DFT results

[r²SCAN+rVV10] KLaHf₂Au₄Ga₄ in P-6m2: average volume per atom = 21.5 A^3/atom
[DFT-r2SCAN] Sr₂EuBiO₆ in P2₁/c: calculated Eg = 0.51 eV
[DFT-r2SCAN] LuV₂₁Te₂₂Se₁₇S₃ in Cm: E_f = -0.71 eV atom⁻¹
[DFT-HSE06] InSbO2F4 in P21/c: calculated Eg = 2.56 eV
[DFT-r2SCAN] LaZr3C2N2 in R-3m: E_f = -1.38 eV atom⁻¹
[derived from the study of a defect (r²SCAN, against HSE06's band edges), and from the study of self-trapping (r²SCAN, with the carrier's self-interaction removed)] Mg2TiO4 in P4122, interstitial H: hole-to-proton replacement energy = -1.23 eV
[DFT-r2SCAN] Li₃Mg₂₂ZrGe₁₃ in R3, (13-41) facet: r2SCAN molecular adsorption energy of NH₃ = -1.53 eV
[r²SCAN+rVV10] K₂MgSiTe₂Se₂ in P-42₁m: modulus of rigidity (G) = 14 GPa, Young's modulus of elasticity = 35 GPa